DFT results

Calculations on W (space group #229) (sheared along [001] on (110), cell otherwise free to relax) with DFT (r2SCAN) yield a ρv² of the slowest elastic wave under 28% shear strain of 23.0 GPa.
Calculations on TiN (space group Fm-3m) (under a constant hydrostatic pressure of 8 GPa, in tension along [100], other stresses relaxed, stress and strain counted from the hydrostatic state) with DFT (r2SCAN) yield a minimum eigenvalue of the acoustic tensor at 7.5% tensile strain of 129.5 GPa.
With DFT (r2SCAN), we obtain for magnesium oxide (MgO) (space group #225) (sheared along [001] on (110), cell otherwise free to relax) (remark: past the first instability in r2SCAN) a ρv² of the slowest elastic wave under 31.5% shear strain of -2.7 GPa.
Calculations on tantalum nitride (TaN) (space group #187) (WC-type phase, stretched in the [2-1-10] direction under uniaxial stress conditions) with DFT (r2SCAN) yield a minimum eigenvalue of the acoustic tensor at 20% tensile strain of 51.1 GPa.
Calculations on Cu (space group #225) (tensile axis ∥ [210], all other σ_ij = 0) with DFT (r2SCAN) yield a minimum eigenvalue of the acoustic tensor at 7.5% tensile strain of 3.8 GPa.
Calculations on TiSi2 (space group Fddd) (C54 structure, axes b < a < c, in uniaxial strain normal to (001), lateral lattice held) with DFT (r2SCAN) yield a minimum eigenvalue of the acoustic tensor at 6% tensile strain of 49.6 GPa and a minimum eigenvalue of the acoustic tensor at 9% tensile strain of 13.7 GPa.
Calculations on Ni (space group #225) (tensile axis ∥ [110], all other σ_ij = 0) with DFT-PBEsol yield a minimum eigenvalue of the acoustic tensor at 7.5% tensile strain of 8.9 GPa.
Calculations on Rh (space group #225) (sheared along [100] on (001), cell otherwise free to relax) with DFT (r2SCAN) yield a ρv² of the slowest elastic wave under 12.2% shear strain of 20.2 GPa.
Calculations on CoSi2 (space group Fm-3m) (fluorite-type structure, in biaxial tension in (111), equal strains in the plane, free along its normal) with DFT (r2SCAN) (remark: past the first instability in r2SCAN) yield a lowest Christoffel eigenvalue ρv² over all propagation directions (6% biaxial strain) of 7.7 GPa, a lowest Christoffel eigenvalue ρv² over all propagation directions (10% biaxial strain) of -32.6 GPa and a lowest Christoffel eigenvalue ρv² over all propagation directions (16% biaxial strain) of -148.9 GPa.
Calculations on Al (space group #225) (compressed along the [111] axis, cell otherwise free to relax) with DFT (r2SCAN) (remark: past the first instability in r2SCAN) yield an effective elastic modulus of the slowest sound wave at a compressive strain of 14% of 2.3 GPa.
Calculations on SiC (space group #216) (sheared along [1-10] on (111), cell otherwise free to relax) with DFT (r2SCAN) yield a ρv² of the slowest elastic wave under 31.5% shear strain of 23.3 GPa.
With DFT (r2SCAN), we obtain for the Ni-Al compound NiAl (space group #221) (sheared along [-1-11] on (112), cell otherwise free to relax) a ρv² of the slowest elastic wave under 35% shear strain of 15.9 GPa.
Calculations on lithium niobium oxide (LiNbO3) (space group #161) (LiNbO3-type structure, in hydrostatic tension) with DFT (r2SCAN) (remark: past the first instability in r2SCAN) yield a minimum Christoffel stiffness over all directions and polarisations (4.5% mean linear strain) of -12.9 GPa.
With DFT (r2SCAN), we obtain for C (space group #227) (strained along the (110) plane normal, no lateral cell relaxation) (remark: past the first instability in r2SCAN) a minimum eigenvalue of the acoustic tensor at 21% tensile strain of -108.5 GPa.
Calculations on gallium nitride (GaN) (space group #186) (wurtzite, uniaxial tension along [2-1-13], all other stress components relaxed) with DFT (r2SCAN) yield a minimum eigenvalue of the acoustic tensor at 17.5% tensile strain of 41.3 GPa.
Calculations on LiTaO3 (space group R3c) (LiNbO3-type structure, in compression along [10-10], other stresses relaxed) with DFT (r2SCAN) (remark: past the first instability in r2SCAN) yield an effective elastic modulus of the slowest sound wave at a compressive strain of 18% of -4.2 GPa and an effective elastic modulus of the slowest sound wave at a compressive strain of 20% of -38.2 GPa.
Calculations on Au (space group #225) (tensile axis ∥ [110], all other σ_ij = 0) with DFT (r2SCAN) yield a minimum eigenvalue of the acoustic tensor at 3.8% tensile strain of 1.4 GPa.
With DFT (r2SCAN), we obtain for WSi2 (space group I4/mmm) (C11b structure, in tension along [100], other stresses relaxed) a minimum eigenvalue of the acoustic tensor at 10% tensile strain of 115.6 GPa and a minimum eigenvalue of the acoustic tensor at 12.5% tensile strain of 93.4 GPa.
Calculations on NiSi (space group Pnma) (MnP-type structure, axes b < a < c, in compression along [010], other stresses relaxed) with DFT (r2SCAN) yield an effective elastic modulus of the slowest sound wave at a compressive strain of 4% of 17.4 GPa.
With DFT (r2SCAN), we obtain for Ru (space group #194) (relaxed (0001)[1-100] shear, constant hydrostatic P = 4 GPa, stress and strain measured from the pressurized state) a ρv² of the slowest elastic wave under 12.2% shear strain of 28.6 GPa.
With DFT (r2SCAN), we obtain for gallium arsenide (GaAs) (space group #216) (strained along the (100) plane normal, no lateral cell relaxation) a minimum eigenvalue of the acoustic tensor at 27% tensile strain of 9.0 GPa.
Calculations on zirconium oxide (ZrO2) (space group #137) (tetragonal structure, in shear on (011) along [100], other stresses relaxed) with DFT (r2SCAN) yield a ρv² of the slowest elastic wave under 3.5% shear strain of -0.3 GPa.
Calculations on gallium oxide (Ga2O3) (space group #12) (β-Ga2O3 structure, b < c < a, β = 104°, (001)[010] shear, other stress components relaxed) with DFT (r2SCAN) yield a ρv² of the slowest elastic wave under 8.8% shear strain of 17.6 GPa.